| compound | space group | functional | lowest zone-centre optical mode frequency [1/cm] |
|---|---|---|---|
| Mg2NiNb2O8 | C2/c | r²SCAN+U | 108 |